First-principles data

compound & symmetry & case & functional & remark & result \\
\hline
Rb$_2$WO$_4$ & No. 12 & O self-interstitial (O$_{i}$), Δμ at the growth limit of lowest defect ΔH$_f$ & r2SCAN with HSE06 band edges & - & defect formation energy at the valence band maximum (q = +3) 1.43 eV; defect formation energy at the valence band maximum (q = +2) 1.84 eV; defect formation energy at the valence band maximum (q = +1) 1.26 eV; defect formation energy at the valence band maximum (q = 0) 1.92 eV; defect formation energy at the valence band maximum (q = -1) 5.24 eV; defect formation energy at the valence band maximum (q = -2) 10.13 eV \\
MgZnTe$_2$ & No. 122 & Zn vacancy defect (Vac$_{Zn}$), Δμ at the growth limit of lowest defect ΔH$_f$ & r2SCAN+rVV10 with HSE06 band edges & further charges may be stable & defect formation energy at the valence band maximum (q = -1) 2.50 eV; defect formation energy at the valence band maximum (q = -2) 3.64 eV \\